compound & space group & method & nearest neighbours (Sm–Zn) [Å] & nearest neighbours (Pm–Zn) [Å] & nearest neighbours (Li–Sm) [Å] \\
\hline
LiPmSmZn intermetallic & No. 99 & r2SCAN meta-GGA & 3.10 & 3.13 & 3.32 \\